Simulation summary

| Crystal | Case | Functional | Remark | Interlayer shear mode of rigid layers [cm-1] | Interlayer breathing mode of rigid layers [cm-1] |
|---|---|---|---|---|---|
| bilayer of ZrSSe (S-Zr-Se from the bottom) on ZrSSe (Se-Zr-S from the bottom) in AcB CbA stacking | stacking order: bottom → top, anions: uppercase | optB86b-vdW | not checked against measurements | 10.4 | 33.4 |
| bilayer of α-In2Se3-type Al2Te3 (fourfold side up) on α-In2Se3-type Al2Te3 (fourfold side down) in AbBcA BcAaB stacking | stacking order: bottom → top, anions: uppercase | rev-vdW-DF2 | not checked against measurements | 13.7 | 21.1 |
| bilayer of GaSe-type GaInTe2 (Te-In-Ga-Te from the bottom) on GaSe-type GaInTe2 (Te-Ga-In-Te from the bottom) in AbbA BaaB stacking | stacking order: bottom → top, anions: uppercase | rev-vdW-DF2 | not checked against measurements | 11.4 | 21.6 |
| bilayer of α-In2Se3-type Al2Se3 (fourfold side up) on α-In2Se3-type Al2Se3 (fourfold side down) in AbBcA CaBbC stacking | stacking order: bottom → top, anions: uppercase | optB86b-vdW | not checked against measurements | 12.4 | 26.3 |
| bilayer of α-In2Se3-type In2Te3 (fourfold side down) on α-In2Se3-type In2Te3 (fourfold side up) in AcBbA BaAcB stacking | stacking order: bottom → top, anions: uppercase | optB86b-vdW | not checked against measurements | 10.1 | 18.7 |